{"formula": "TiCoSi", "sg": "Pnma, no. 62", "xc": "PET-OMat-S (machine-learned potential)", "E_f [eV per atom]": -0.82}
{"formula": "MnSnS3", "sg": "P21/m, no. 11", "xc": "rev-vdW-DF2", "E_f [eV per atom]": -0.44}